Simulation summary

When CaSc2O4 (Fd-3m) is calculated with rigid-ion Morse (force field) (remark: without LO-TO splitting), the highest optical phonon frequency at Γ is 776 cm⁻¹.

We ran MACE-MPA-0 (machine-learned potential) on rhombohedral Ta₂Ti₃Ni (R-3m) (remark: without LO-TO splitting) and found that its highest optical phonon frequency at Γ is 223 cm⁻¹.

When orthorhombic ordered In₀.₅Ga₀.₅S (Pmn2₁) is calculated with PET-OMAD-S (machine-learned potential) (remark: without LO-TO splitting), the highest optical phonon frequency at Γ is 352 cm⁻¹.

When hexagonal close-packed palladium is calculated with PBEsol (remark: without LO-TO splitting), the highest optical phonon frequency at Γ is 227 cm⁻¹.

When cubic RuRhInSn (F-43m) is calculated with optB88-vdW (remark: without LO-TO splitting), the highest optical phonon frequency at Γ is 160 cm⁻¹.

We ran PBEsol+SOC on BaPdH6 (R-3m) (remark: without LO-TO splitting) and found that its highest optical phonon frequency at Γ is 1962 cm⁻¹.

When orthorhombic YNi₄Ge (Cmmm) is calculated with HSE06 (remark: without LO-TO splitting), the highest optical phonon frequency at Γ is 312 cm⁻¹.

We ran HSE06 on tetragonal CaMgSbH (P4/nmm) (remark: without LO-TO splitting) and found that its highest optical phonon frequency at Γ is 801 cm⁻¹.

We ran SevenNet-0 (machine-learned potential) on FeIn (Pm-3m) (remark: without LO-TO splitting) and found that its highest optical phonon frequency at Γ is 152 cm⁻¹.

We ran rVV10 on monoclinic ordered HgBr₁.₅I₀.₅ (Cm) (at 2 GPa) (remark: without LO-TO splitting) and found that its highest optical phonon frequency at Γ is 186 cm⁻¹.

We ran AM05 on PdSnTe (F-43m) (remark: without LO-TO splitting) and found that its highest optical phonon frequency at Γ is 123 cm⁻¹.

We ran PBEsol on V2CSb (P63/mmc) (remark: without LO-TO splitting) and found that its highest optical phonon frequency at Γ is 671 cm⁻¹.

We ran PBEsol on cubic Ca₄Po₃Te (Pm-3m) (+2.4% biaxial strain in the (001) plane) (remark: without LO-TO splitting) and found that its highest optical phonon frequency at Γ is 170 cm⁻¹.

We ran PBEsol on trigonal LaY₂NC₂ (P-3m1) (remark: without LO-TO splitting) and found that its highest optical phonon frequency at Γ is 460 cm⁻¹.

When monoclinic Mo₃Ni₂ (C2/m) is calculated with HISS (remark: without LO-TO splitting), the highest optical phonon frequency at Γ is 281 cm⁻¹.

We ran r2SCAN on orthorhombic AlB₂P₂As (Imm2) (at 2.5 GPa) (remark: without LO-TO splitting) and found that its highest optical phonon frequency at Γ is 726 cm⁻¹.

We ran PET-OMat-S (machine-learned potential) on orthorhombic ScIrGa₂ (Cmcm) (at 3 GPa) (remark: without LO-TO splitting) and found that its highest optical phonon frequency at Γ is 233 cm⁻¹.

When cubic CuPd₂Sn (Fm-3m) is calculated with HSE06 (remark: without LO-TO splitting), the highest optical phonon frequency at Γ is 176 cm⁻¹.

When rhombohedral La₂Zr₃Zn₂ (R3m) is calculated with PBEsol (remark: without LO-TO splitting), the highest optical phonon frequency at Γ is 207 cm⁻¹.

When orthorhombic LiAgTe (Cmme) is calculated with PBEsol (remark: without LO-TO splitting), the highest optical phonon frequency at Γ is 340 cm⁻¹.

When tetragonal RbNaSe (P4/nmm) is calculated with PBEsol (remark: without LO-TO splitting), the highest optical phonon frequency at Γ is 197 cm⁻¹.

We ran MACE-MPA-0 (machine-learned potential) on rhombohedral ordered AlAs₀.₄Sb₀.₆ (R-3m) (remark: without LO-TO splitting) and found that its highest optical phonon frequency at Γ is 240 cm⁻¹.

We ran r2SCAN on monoclinic Ca₂SnGeS₄ (P2/m) (on the lattice of Ca2SnGeSe4) (remark: without LO-TO splitting) and found that its highest optical phonon frequency at Γ is 233 cm⁻¹.

When tetragonal PbSnSe₂ (P4/mmm) (-1.6% biaxial strain in the (001) plane) is calculated with r2SCAN (remark: without LO-TO splitting), the highest optical phonon frequency at Γ is 90 cm⁻¹.